Simulation summary

Q: What does r²SCAN give for TcAgLiCl₆ (P3̄1c, No. 163)?
A: The mean Bader charge (Li) is 0.91 e, the mean Bader charge (Ag) is 0.70 e, the mean Bader charge (Tc) is 1.71 e and the mean Bader charge (Cl) is -0.55 e.

Task: estimate the r²SCAN result for GaSc₆S₅ (C2/m, No. 12).
Answer: mean Bader charge (Sc) 1.62 e, mean Bader charge (Ga) -1.88 e and mean Bader charge (S) -1.57 e

Task: estimate the r²SCAN result for LaAgAl3 (Cmcm).
Answer: mean Bader charge (La) 1.40 e, mean Bader charge (Ag) -1.97 e and mean Bader charge (Al) 0.19 e

Q: What does r²SCAN give for Sn₂RhY₃ (Pnma, No. 62)?
A: The mean Bader charge (Y) is 1.60 e, the mean Bader charge (Rh) is -1.64 e and the mean Bader charge (Sn) is -1.58 e.